Calculated properties

compound & symmetry & theory & constant-volume specific heat capacity at 298 K [J g⁻¹ K⁻¹] \\
\hline
triclinic BaNpO4(OH)·H2O & P-1 & r²SCAN & 0.387 \\
PbPo & Fm-3m & r²SCAN+rVV10 & 0.119 \\
trigonal Cs2LiScI6 & P-3m1 & r²SCAN+rVV10 & 0.226 \\
orthorhombic Mg3Se2S & Immm & r²SCAN & 0.529 \\
trigonal Mg5Te4S & P3m1 & r²SCAN+rVV10 & 0.349 \\
trigonal W3MoSe2S6 & P3m1 & r²SCAN+rVV10 & 0.259 \\
Ca2VO3 & Immm & r²SCAN+U & 0.684 \\
yellow-phase rubidium lead iodide & - & r²SCAN+rVV10 & 0.184 \\
triclinic TaSbF10 & P-1 & r²SCAN+rVV10 & 0.486 \\
orthorhombic indium gallium zinc oxide & Cmcm & r²SCAN & 0.431 \\
orthorhombic Rb2PdTe2 & Immm & r²SCAN+rVV10 & 0.229 \\
triclinic CdAl2SeS3 & P1 & r²SCAN & 0.447 \\
triclinic zinc hexafluoroantimonate & P-1 & r²SCAN+rVV10 & 0.562 \\
chalcopyrite Ga2AsP & I-42d & r²SCAN & 0.366 \\
orthorhombic CdZnO2 & Pmn2_1 & r²SCAN & 0.394 \\
Al4SnS7 & Pc & r²SCAN & 0.565 \\